Compound & Symmetry & Method & Calculated band gap [eV] & experimental value \\
\hline
rock-salt PbTe & Fm-3m, no. 225 & GW (G0W0 from LDA) & 0.91 & band gap 0.3 eV (298 K) \\